formula & system & theory & remark & nearest-neighbor N–C distance [Å] & bond-stretching force constant k between N and its nearest C neighbor [eV/Å²] & N–Si distance to the 2 nearest Si neighbors [Å] & harmonic nitrogen–silicon stretch constant for the 2 closest silicon atoms [eV/Å²] \\
\hline
3C-SiC & interstitial N, neutral charge state with 1 unpaired electron & DFT-HSE06 & from a small supercell, whose images affect the defect strongly & 1.38 & 37.4 & 1.69 & 21.3 \\